Calculated properties

The reaction GeH4 → GeH3* + H* (with the H going to the surface's O, opening one of the surface's Si-O bonds) on dried a-SiO2 with strained, exposed Si sites and 1.4 free OH/nm² (10 Pa gas pressure, 1.45 nm² cell) was studied in transition-state theory on ωB97M-V//r²SCAN+rVV10 (remark: r2SCAN+rVV10 missed its lab check on sticking probabilities; one patch of a glass that a learned potential made; the slab has a lower form), where its log10 of the net turnover frequency in s⁻¹ at 150 °C, neglecting competing reactions equals -12.6, its log10 of the net turnover frequency in s⁻¹ at 250 °C, neglecting competing reactions equals -9.8, its log10 of the net turnover frequency in s⁻¹ at 350 °C, neglecting competing reactions equals -7.9 and its log10 of the net turnover frequency in s⁻¹ at 450 °C, neglecting competing reactions equals -6.5.

Within transition-state theory on HSE06-D3(BJ)//r²SCAN+rVV10, the reaction [C2H4S2]H* + HfCl4 → [C2H4S2]HfCl3* + HCl at a full inhibitor layer of 1,2-ethanedithiol (bound by ethanedithiol + NH2* → C2H5S2* + NH3; 3.4 per nm²) on a-Si3N4 with an areal density of 4.3 per nm² for NH2 and 4.3 per nm² for NH (10 Pa gas pressure, 1.16 nm² cell) (remark: not checked against measurements; its edge-sharing tetrahedra may be unusually reactive; one patch of a glass that a learned potential made; the reference layer relaxed to a lower form; the slab has a lower form; with estimated vibrations) is found to have a log10 of the net turnover frequency in s⁻¹ at 150 °C, neglecting competing reactions of 0.4, a log10 of the net turnover frequency in s⁻¹ at 250 °C, neglecting competing reactions of 1.5 and a log10 of the net turnover frequency in s⁻¹ at 350 °C, neglecting competing reactions of 1.2.

The reaction MoCl5 → MoCl4* + Cl* at a full inhibitor layer of butylamine (bound by BuNH2 → C4H10N* + ½ H2; 5.6 per nm²) on bare TiN(100) (1.78 nm² cell, gas at 10 Pa) was studied in transition-state theory on optB88-vdW//r²SCAN+rVV10 (remark: not checked against measurements; a product has no bond to the surface, and might desorb; from a constrained structure, not a true saddle; the adsorbed precursor is ionized, so this holds only at about one per cell; the product can fall back, so it assumes a further step that takes 1 s; with estimated vibrations), where its log10 of the net turnover frequency in s⁻¹ at 250 °C, neglecting competing reactions equals -0.2, its log10 of the net turnover frequency in s⁻¹ at 400 °C, neglecting competing reactions equals -3.2 and its log10 of the net turnover frequency in s⁻¹ at 550 °C, neglecting competing reactions equals -5.3.

The reaction HfCp(OMe)3 → C8H13HfO3* + H* (by C-H scission; HfCp(OMe)3 = (cyclopentadienyl)trimethoxohafnium) at a full inhibitor layer of bis(dimethylamino)dimethylsilane (bound by SiMe2(NMe2)2 → SiC6H17N2* + ½ H2; 1.9 per nm²) on bare Ru(0001) surface (10 Pa gas pressure, 1.57 nm² cell) was studied in transition-state theory on r²SCAN+rVV10 (remark: not checked against measurements; an unconfirmed saddle; assumes that the H is carried off; with estimated vibrations), where its log10 of the net turnover frequency in s⁻¹ at 150 °C, neglecting competing reactions equals -7.9, its log10 of the net turnover frequency in s⁻¹ at 250 °C, neglecting competing reactions equals -7.5 and its log10 of the net turnover frequency in s⁻¹ at 350 °C, neglecting competing reactions equals -7.3.

The reaction Hf(NO3)4 → Hf(NO3)3* + NO3* on hydroxylated monoclinic ZrO2(-111) facet bearing 4.5 bridging OH groups per square nanometer (10 Pa gas pressure, 1.33 nm² cell) was studied in transition-state theory on r²SCAN+rVV10 (remark: this method missed its lab check on sticking probabilities; a higher saddle may lie on the way; includes a rearrangement of the surface; the adsorbed molecule has a nearly broken bond; the product can fall back, so it assumes a further step that takes 1 s), where its log10 of the net turnover frequency in s⁻¹ at 150 °C, neglecting competing reactions equals -2.6, its log10 of the net turnover frequency in s⁻¹ at 250 °C, neglecting competing reactions equals -2.0, its log10 of the net turnover frequency in s⁻¹ at 350 °C, neglecting competing reactions equals -1.6 and its log10 of the net turnover frequency in s⁻¹ at 450 °C, neglecting competing reactions equals -1.3.

Within transition-state theory on r²SCAN+rVV10, the reaction [C4H11O3Si]* + Mo(CO)6 → [C4H11O3Si]Mo(CO)5* + CO at a full inhibitor layer of butyltrihydroxysilane (bound by Si(nBu)(OH)3 → SiC4H11O3* + ½ H2; 5.4 per nm²), less one molecule per cell, on bare W(110) surface (10 Pa gas pressure, 1.48 nm² cell) (remark: not checked against measurements; from a constrained structure, not a true saddle; the reference layer relaxed to a lower form; the separated products may be too high; the top may be a constrained point on the way into the layer; with estimated vibrations) is found to have a log10 of the net turnover frequency in s⁻¹ at 150 °C, neglecting competing reactions of -27.7, a log10 of the net turnover frequency in s⁻¹ at 250 °C, neglecting competing reactions of -22.9 and a log10 of the net turnover frequency in s⁻¹ at 350 °C, neglecting competing reactions of -19.6.

Within transition-state theory on HSE06-D3(BJ)//r²SCAN+rVV10, the reaction Ru(PhEt)(Et-chd·H)* + H2 → RuH(PhEt)(Et-chd·H)* + H* (with that H on an atom that held the fragment) on amorphous Al2O3 (7.2 OH/nm²) after the reaction O-H* + Ru(PhEt)(Et-chd) → O-Ru(PhEt)(Et-chd·H)* (10 Pa gas pressure, 1.11 nm² cell) (remark: not checked against measurements; a by-product's leaving isn't counted; a lower path may exist; a product has no bond to the surface, and might desorb; one patch of a glass that a learned potential made; other bonds change too; the adsorbed and transition states count from slightly different forms of the surface; the product can fall back, so it assumes a further step that takes 1 s; the reference surface relaxed to a lower form; the slab has a lower form; the surface rearranged as it relaxed; with estimated vibrations) is found to have a log10 of the net turnover frequency in s⁻¹ at 150 °C, neglecting competing reactions of -4.9, a log10 of the net turnover frequency in s⁻¹ at 250 °C, neglecting competing reactions of -3.2, a log10 of the net turnover frequency in s⁻¹ at 350 °C, neglecting competing reactions of -2.1 and a log10 of the net turnover frequency in s⁻¹ at 450 °C, neglecting competing reactions of -1.4.

The reaction Mo(PhEt)2 → C16H19Mo* + H* (by C-H scission; Mo(PhEt)2 = bis(ethylbenzene)molybdenum) at a full inhibitor layer of 3-hexyne (bound by hexyne → C6H9* + ½ H2; 3.3 per nm²) on bare Mo(110) (1.54 nm² cell, gas at 10 Pa) was studied in transition-state theory on r²SCAN+rVV10 (remark: not checked against measurements; a structure isn't fully relaxed; assumes that the H is carried off; with estimated vibrations), where its log10 of the net turnover frequency in s⁻¹ at 150 °C, neglecting competing reactions equals -14.6, its log10 of the net turnover frequency in s⁻¹ at 250 °C, neglecting competing reactions equals -12.2 and its log10 of the net turnover frequency in s⁻¹ at 350 °C, neglecting competing reactions equals -10.6.

The reaction OH* + HexSH → C6H13S* + H2O (HexSH = hexanethiol) on amorphous HfO2 with 6.7 OH per nm² (1.19 nm² cell, gas at 10 Pa) was studied in transition-state theory on r²SCAN+rVV10 (remark: this method missed its lab check on sticking probabilities; a higher saddle may lie on the way; an approximate top, which may be no true saddle; one patch of a glass that a learned potential made), where its log10 of the net turnover frequency in s⁻¹ at 150 °C, neglecting competing reactions equals 4.3, its log10 of the net turnover frequency in s⁻¹ at 250 °C, neglecting competing reactions equals 4.2, its log10 of the net turnover frequency in s⁻¹ at 350 °C, neglecting competing reactions equals 4.1 and its log10 of the net turnover frequency in s⁻¹ at 450 °C, neglecting competing reactions equals 3.8.

The reaction Si-H* + Si3H8 → Si-SiH3* + SiH3(SiH3) on 2×1-reconstructed Si(100) with both atoms of each dimer terminated by one H apiece (10 Pa gas pressure, 1.18 nm² cell) was studied in transition-state theory on r²SCAN+rVV10 (remark: this method missed its lab check on sticking probabilities), where its log10 of the net turnover frequency in s⁻¹ at 150 °C, neglecting competing reactions equals -21.0, its log10 of the net turnover frequency in s⁻¹ at 250 °C, neglecting competing reactions equals -17.1, its log10 of the net turnover frequency in s⁻¹ at 350 °C, neglecting competing reactions equals -14.3 and its log10 of the net turnover frequency in s⁻¹ at 450 °C, neglecting competing reactions equals -12.3.

The reaction Hf(OtBu)4 → C16H35HfO4* + H* (by C-H scission; Hf(OtBu)4 = tetrakis(tert-butoxo)hafnium) at a full inhibitor layer of 3-hexyne (bound by hexyne → C6H9* + ½ H2; 2.7 per nm²) on bare Cu(111) surface (10 Pa gas pressure, 1.48 nm² cell) was studied in transition-state theory on r²SCAN+rVV10 (remark: not checked against measurements; assumes that the H is carried off; the inhibitors move aside, over an unknown barrier; with estimated vibrations), where its log10 of the net turnover frequency in s⁻¹ at 150 °C, neglecting competing reactions equals -21.6, its log10 of the net turnover frequency in s⁻¹ at 250 °C, neglecting competing reactions equals -18.5 and its log10 of the net turnover frequency in s⁻¹ at 350 °C, neglecting competing reactions equals -16.4.